First-principles data

## Ac2Cu (space group I4/mmm)
isotropic Eliashberg theory in PBEsol results
superconducting critical temperature Tc from the isotropic Eliashberg equations: 4.7 K

## TiSnTe (space group No. 129)
isotropic Eliashberg theory in PBEsol results
superconducting critical temperature Tc from the isotropic Eliashberg equations: 0.0 K

## TiMoTc₂ (space group No. 225)
isotropic Eliashberg theory in PBEsol results
superconducting critical temperature Tc from the isotropic Eliashberg equations: 0.0 K

## 1T-iridium ditelluride
isotropic Eliashberg theory in PBEsol results
superconducting critical temperature Tc from the isotropic Eliashberg equations: 3.7 K